a-InGaZnO4 (low density, 5.53 g/cc), In atom (neighbours O at 2.15, 2.15, 2.18, 2.22, 2.30 and 2.45 Å; H at 2.15 Å; nearest metal Zn at 2.93 Å; 2.15 Å from the defect) at interstitial H (charge 0; as H on metal; nearest metals Zn at 1.8 Å, In at 2.2 Å, In at 3.0 Å, Zn at 3.1 Å and Zn at 3.3 Å) by r2SCAN (remark: a learned potential made the glass; the structure isn't a minimum in HSE06; this form is never the stable one in HSE06) → local s spin magnetization inside the PAW sphere -0.006 electrons, on-site p spin magnetisation within the PAW radius -0.001 electrons, on-site d spin population (PAW sphere) 0.007 electrons
free-standing ZrO2 slab (parent phase: monoclinic P21/c, orientation: (010), cation layers: 8), unpassivated by HSE06 on r2SCAN+rVV10 geometries (remark: not checked against measurements) → surface energy γ (mean of both faces) 1.3 J m⁻², ΔE vs. bulk monoclinic (P21/c) 275.7 meV per cation, abs(E_vac(top face) − E_vac(bottom face)) 0.00 eV